Computed values

* SnPtSSe3 (#156), arsenic substituting for sulfur (As(S)), 1 in 4: LDA density of states N(E) averaged over approximately EF ± 0.4 eV 0.206 states/eV per atom
* Zr2TiN3 (Immm): PBE density of states N(E) averaged over approximately EF ± 0.4 eV 0.404 states/eV per atom, polarization-averaged intraband plasma energy 7.391 eV, ρ0λ averaged over transport directions 7.130 10⁻¹⁶ Ω m², mixing enthalpy with respect to Fm-3m ZrN and Fm-3m TiN 48.02 meV atom⁻¹
* CsCl-type CaTl: r2SCAN+D4 density of states N(E) averaged over approximately EF ± 0.4 eV 0.455 states/eV per atom
* NbMoS4 (#164), arsenic substituting for sulfur (As(S)) (site 2 of 4), 4.17% As: LDA density of states N(E) averaged over approximately EF ± 0.4 eV 0.395 states/eV per atom
* TaMo3S8 (#187), chlorine substituting for sulfur (Cl(S)) (site 1 of 4), 1 in 24: r2SCAN+D3(BJ) (remark: doubtful) density of states N(E) averaged over approximately EF ± 0.4 eV 0.130 states/eV per atom
* LaIrSi3 (#107), germanium substituting for silicon (Ge(Si)) (5-fold site), 1 in 15: r²SCAN density of states N(E) averaged over approximately EF ± 0.4 eV 0.287 states/eV per atom
* ScFeGe (P31m), neutral Ge vacancy (next to 3 Fe and 6 Sc), 27-atom cell: r²SCAN density of states N(E) averaged over approximately EF ± 0.4 eV 0.645 states/eV per atom, DOS spin polarization near EF -36.51 %, total spin magnetic moment of the cell 22.52 Bohr magnetons, largest atomic spin magnetic moment 2.829 Bohr magnetons
* TaSiC2 (P3m1), neutral Si vacancy (site 2 of 2), under +1.5% of biaxial strain in the (0001) plane (on the ordered crystal's own axes), 32-atom cell: PBE density of states N(E) averaged over approximately EF ± 0.4 eV 0.294 states/eV per atom
* WMo3Pt2Ag2 (Pm): r²SCAN density of states N(E) averaged over approximately EF ± 0.4 eV 0.766 states/eV per atom
* SnSi3C2Ge2 (R3m), neutral O interstitial, 32-atom cell: PBEsol density of states N(E) averaged over approximately EF ± 0.4 eV 0.111 states/eV per atom
* tungsten mononitride (#194), tantalum substituting for tungsten (Ta(W)) (site 2 of 2), 1 in 16: r2SCAN+SOC density of states N(E) averaged over approximately EF ± 0.4 eV 0.309 states/eV per atom
* SrIr2 (#141), lanthanum substituting for strontium (La(Sr)), under -1% of biaxial strain in the (001) plane, 12.5% La: PBE density of states N(E) averaged over approximately EF ± 0.4 eV 0.920 states/eV per atom
* HfTaTe4 (P2/m), I substituting for Te (next to 2 Hf and 1 Ta), 1 in 16: rev-vdW-DF2 density of states N(E) averaged over approximately EF ± 0.4 eV 0.454 states/eV per atom
* Pt8GeSi3 (#12), gallium substituting for silicon (Ga(Si)) (site 1 of 2), 11.1% Ga: PBEsol density of states N(E) averaged over approximately EF ± 0.4 eV 0.284 states/eV per atom
* Sn3Si5 (#160), neutral silicon vacancy defect (Vac(Si)) (site 3 of 5), 32-atom cell: optB88-vdW density of states N(E) averaged over approximately EF ± 0.4 eV 0.083 states/eV per atom
* cubic niobium monocarbide, tantalum substituting for niobium (Ta(Nb)), 1 in 16: LDA density of states N(E) averaged over approximately EF ± 0.4 eV 0.369 states/eV per atom